{"formula": "gas-phase oxidative addition Rh(hfac)(CO)₂ + HCl → RhH(hfac)Cl(CO)₂, hfac = 1,1,1,5,5,5-hexafluoropentane-2,4-dionate", "case": "hfac: hexafluoroacetylacetonate", "xc": "PBE0-D3(BJ)//ωB97X-D3(BJ)", "remark": "the same calculation in ωB97M-V missed its lab check on transition metals' reaction enthalpies", "ΔH_rxn at 298 K [kJ/mol]": 25.0}
{"formula": "the gas-phase abstraction Ni(tmeda)Cl2 + NH2 → Ni(CH3N(CH2)CH2CH2N(CH3)CH3)Cl2 + NH3", "case": "tmeda: tetramethylethylenediamine", "xc": "r2SCAN-D4//ωB97X-D3(BJ)", "remark": "the same calculation in ωB97M-V missed its lab check on transition metals' reaction enthalpies; spin-contaminated", "ΔH_rxn at 298 K [kJ/mol]": -122.4}
{"formula": "gas-phase abstraction Ti(N(CH3)2)2Cl2 + CH3 → Ti(CH3NCH2)(N(CH3)2)Cl2 + CH4", "xc": "PW6B95-D3(BJ)//ωB97X-D3(BJ)", "remark": "the same calculation in ωB97M-V missed its lab check on transition metals' reaction enthalpies", "ΔH_rxn at 298 K [kJ/mol]": -122.6}
{"formula": "In(C₂H₅)F₂ + Zn(C₂H₅)₂ → In(C₂H₅)₂F + Zn(C₂H₅)F (gas-phase ligand exchange)", "xc": "CCSD(T)//ωB97X-D3(BJ)", "remark": "not checked against measurements", "ΔH_rxn at 298 K [kJ/mol]": -31.1}
{"formula": "protolytic elimination of HF from TaClF₄ + HCl to form TaCl₂F₃ in the gas phase", "xc": "CCSD(T)//ωB97X-D3(BJ)", "remark": "the same calculation in ωB97M-V missed its lab check on transition metals' reaction enthalpies", "ΔH_rxn at 298 K [kJ/mol]": 30.5}
{"formula": "GeH₂Cl₂ + SiH₄ → GeH₃Cl + SiH₃Cl (gas-phase ligand exchange)", "xc": "PBE0-D3(BJ)//ωB97X-D3(BJ)", "remark": "not checked against measurements", "ΔH_rxn at 298 K [kJ/mol]": -16.2}
{"formula": "gas-phase ligand exchange Hf(N(CH3)2)4 + Al(CH3)2Cl → Hf(N(CH3)2)3Cl + Al(N(CH3)2)(CH3)2", "xc": "r2SCAN-D4//ωB97X-D3(BJ)", "remark": "not checked against measurements", "ΔH_rxn at 298 K [kJ/mol]": -44.9}
{"formula": "the gas-phase abstraction GeH4 + CF3 → GeH3 + CHF3", "xc": "PBE0-D3(BJ)//ωB97X-D3(BJ)", "ΔH_rxn at 298 K [kJ/mol]": -80.5}
{"formula": "the gas-phase protolysis Ti(N(CH3)2)3Cp + N2H4 → Ti(N(CH3)2)3(NH2NH) + CpH", "xc": "r2SCAN-D4//ωB97X-D3(BJ)", "remark": "the same calculation in ωB97M-V missed its lab check on transition metals' reaction enthalpies", "ΔH_rxn at 298 K [kJ/mol]": 39.0}
{"formula": "protolytic elimination of CH₄ from Si(CH₃)(OCH₃)₃ + CH₃OH to form Si(OCH₃)₄ in the gas phase", "xc": "r2SCAN-D4//ωB97X-D3(BJ)", "ΔH_rxn at 298 K [kJ/mol]": -119.1}
{"formula": "vapor-phase abstraction reaction of (ethylbenzene)(1,3-butadiene)ruthenium with Br to Ru(cyclo[C(CH₂CH₂)CHCHCHCHCH])(CH₂CHCHCH₂) + HBr", "case": "PhEt: ethylbenzene", "xc": "PW6B95-D3(BJ)//ωB97X-D3(BJ)", "remark": "the same calculation in ωB97M-V missed its lab check on transition metals' reaction enthalpies", "ΔH_rxn at 298 K [kJ/mol]": 56.8}
{"formula": "protolytic elimination of HF from RuF₅ + HCOOH to form Ru(HCOO)F₄ in the gas phase", "xc": "r2SCAN-D4//ωB97X-D3(BJ)", "remark": "the same calculation in ωB97M-V missed its lab check on transition metals' reaction enthalpies", "ΔH_rxn at 298 K [kJ/mol]": -88.4}
{"formula": "gas-phase ligand exchange Ir(cod)Cp + AlCl3 → Ir(cod)Cl + AlCpCl2", "case": "cod: 1,5-cyclooctadiene", "xc": "r2SCAN-D4//ωB97X-D3(BJ)", "remark": "not checked against measurements", "ΔH_rxn at 298 K [kJ/mol]": 139.6}
{"formula": "gas-phase abstraction Pt(CH3)3Cp + Cl → Pt(CH2)(CH3)2Cp + HCl", "xc": "PW6B95-D3(BJ)//ωB97X-D3(BJ)", "remark": "the same calculation in ωB97M-V missed its lab check on transition metals' reaction enthalpies", "ΔH_rxn at 298 K [kJ/mol]": -14.8}
{"formula": "the gas-phase ligand exchange SiH(CH3)2(N(CH3)2) + Al(CH3)3 → Si(CH3)3(N(CH3)2) + AlH(CH3)2", "xc": "PBE0-D3(BJ)//ωB97X-D3(BJ)", "remark": "not checked against measurements", "ΔH_rxn at 298 K [kJ/mol]": -2.9}
{"formula": "protolytic elimination of HI from TiF₂I₂ + HF to form TiF₃I in the gas phase", "xc": "r2SCAN-D4//ωB97X-D3(BJ)", "remark": "the same calculation in ωB97M-V missed its lab check on transition metals' reaction enthalpies", "ΔH_rxn at 298 K [kJ/mol]": -40.5}
{"formula": "protolytic elimination of HI from SiH₂I₂ + HBr to form SiH₂BrI in the gas phase", "xc": "CCSD(T)//ωB97X-D3(BJ)", "ΔH_rxn at 298 K [kJ/mol]": -8.7}
{"formula": "ReF₆ + BCl₃ → ReClF₅ + BCl₂F (gas-phase ligand exchange)", "xc": "PW6B95-D3(BJ)//ωB97X-D3(BJ)", "remark": "not checked against measurements; strong spin-orbit coupling is left out", "ΔH_rxn at 298 K [kJ/mol]": -57.4}
{"formula": "gas-phase ligand exchange Ru(dmpd)2 + AlCl3 → Ru(dmpd)Cl + Al(dmpd)Cl2", "case": "dmpd: 2,4-dimethylpentadienyl", "xc": "ωB97M-V//ωB97X-D3(BJ)", "remark": "not checked against measurements", "ΔH_rxn at 298 K [kJ/mol]": 140.8, "molar Gibbs energy change on reaction at 100 °C and a pressure of 1 bar [kJ/mol]": 119.7, "molar Gibbs energy change on reaction at 200 °C and a pressure of 1 bar [kJ/mol]": 115.5, "molar Gibbs energy change on reaction at 300 °C and a pressure of 1 bar [kJ/mol]": 111.4, "molar Gibbs energy change on reaction at 400 °C and a pressure of 1 bar [kJ/mol]": 107.6}
{"formula": "protolytic elimination of HCl from BClI₂ + HI to form BI₃ in the gas phase", "xc": "PBE0-D3(BJ)//ωB97X-D3(BJ)", "ΔH_rxn at 298 K [kJ/mol]": 22.0}
{"formula": "gas-phase exchange reaction of (TMEDA)CoCl₂ with SiH₂Cl₂ yielding (TMEDA)CoHCl and SiHCl₃", "case": "tmeda: tetramethylethylenediamine", "xc": "PBE0-D3(BJ)//ωB97X-D3(BJ)", "remark": "not checked against measurements", "ΔH_rxn at 298 K [kJ/mol]": 88.3}
{"formula": "the gas-phase ligand exchange RhCl3 + SiH3N(CH3)2 → Rh(N(CH3)2)Cl2 + SiH3Cl", "xc": "PBE0-D3(BJ)//ωB97X-D3(BJ)", "remark": "not checked against measurements; a ground state's spin is unsure", "ΔH_rxn at 298 K [kJ/mol]": -96.2}
{"formula": "ScH₂Br + SiH₄ → ScH₃ + SiH₃Br (gas-phase ligand exchange)", "xc": "r2SCAN-D4//ωB97X-D3(BJ)", "remark": "not checked against measurements", "ΔH_rxn at 298 K [kJ/mol]": 154.2}
{"formula": "gas-phase reaction of Pt(CH₃)₂(CO) with N₂H₄ giving the oxidative-addition product Pt(CH₃)₂(NH₂)₂(CO)", "xc": "CCSD(T)//ωB97X-D3(BJ)", "remark": "the same calculation in ωB97M-V missed its lab check on transition metals' reaction enthalpies", "ΔH_rxn at 298 K [kJ/mol]": -77.8}
{"formula": "gas-phase oxidative addition Ru(Me-amd)2(CO) + Si2H6 → Ru(Me-amd)2(SiH3)2(CO)", "case": "Me-amd: N,N'-dimethylacetamidinate", "xc": "PBE0-D3(BJ)//ωB97X-D3(BJ)", "remark": "the same calculation in ωB97M-V missed its lab check on transition metals' reaction enthalpies; a species has a lower, rearranged form; the bond is only partly broken in the product", "ΔH_rxn at 298 K [kJ/mol]": -123.3}
{"formula": "gas-phase silylation Ni(Me-amd)2 + Si2H6 → Ni(Me-amd)(SiH3) + SiH3N(C(CH3)(NCH3))(CH3)", "case": "Me-amd: N,N'-dimethylacetamidinate", "xc": "ωB97M-V//ωB97X-D3(BJ)", "remark": "not checked against measurements", "ΔH_rxn at 298 K [kJ/mol]": 57.6, "molar Gibbs energy change on reaction at 100 °C and a pressure of 1 bar [kJ/mol]": 39.3, "molar Gibbs energy change on reaction at 200 °C and a pressure of 1 bar [kJ/mol]": 34.2, "molar Gibbs energy change on reaction at 300 °C and a pressure of 1 bar [kJ/mol]": 29.0, "molar Gibbs energy change on reaction at 400 °C and a pressure of 1 bar [kJ/mol]": 23.8}
{"formula": "the gas-phase protolysis TaF5 + CH3SH → Ta(CH3S)F4 + HF", "xc": "PBE0-D3(BJ)//ωB97X-D3(BJ)", "remark": "the same calculation in ωB97M-V missed its lab check on transition metals' reaction enthalpies", "ΔH_rxn at 298 K [kJ/mol]": 56.0}
{"formula": "gas-phase protolysis Mo(CH2CHCH2)Cp(CO)2 + CH3CH(CH3)OH → Mo(CH3CH(CH3)O)Cp(CO)2 + CH3CHCH2", "xc": "PW6B95-D3(BJ)//ωB97X-D3(BJ)", "remark": "the same calculation in ωB97M-V missed its lab check on transition metals' reaction enthalpies", "ΔH_rxn at 298 K [kJ/mol]": 47.4}
{"formula": "protolytic elimination of HF from TaH₃F₂ + H₂ to form TaH₄F in the gas phase", "xc": "PW6B95-D3(BJ)//ωB97X-D3(BJ)", "remark": "the same calculation in ωB97M-V missed its lab check on transition metals' reaction enthalpies", "ΔH_rxn at 298 K [kJ/mol]": 223.0}
{"formula": "WHCl₅ + BH₃ → WH₂Cl₄ + BH₂Cl (gas-phase ligand exchange)", "xc": "PBE0-D3(BJ)//ωB97X-D3(BJ)", "remark": "not checked against measurements", "ΔH_rxn at 298 K [kJ/mol]": -66.5}
{"formula": "vapor-phase protonolysis (C5H5)Ru(CO)2Et + CH₃SH → Ru(C₂H₅)(CH₃S)(CO)₂ + CpH", "xc": "PW6B95-D3(BJ)//ωB97X-D3(BJ)", "remark": "the same calculation in ωB97M-V missed its lab check on transition metals' reaction enthalpies", "ΔH_rxn at 298 K [kJ/mol]": 127.8}
{"formula": "TaF₅ + BBr₃ → TaBrF₄ + BBr₂F (gas-phase ligand exchange)", "xc": "PW6B95-D3(BJ)//ωB97X-D3(BJ)", "remark": "not checked against measurements", "ΔH_rxn at 298 K [kJ/mol]": -39.2}